Computed values

orthorhombic YZn3Ru2 [No. 65] / PBEsol / Debye temperature (elastic) 345.7 K
orthorhombic RbNa2AgS2 [No. 58] / SevenNet-l3i5 (machine-learned potential) (remark: doubtful: it relaxed to a cell whose proportions differ from the given one's by over 8%) / Debye temperature (elastic) 148.3 K